According to r²SCAN, TiCoPt (Cmcm) has a ΔEf of -0.61 eV atom⁻¹.

According to r²SCAN, TiNi2B4 (Immm) has a ΔEf of -0.58 eV atom⁻¹.

According to PBE0, Sr3Cu2Sc2O5S2 (I4/mmm) has a ΔEf of -2.57 eV atom⁻¹.

According to r²SCAN, SmNi2Sn2 (P2_1/m) has a ΔEf of -0.54 eV atom⁻¹.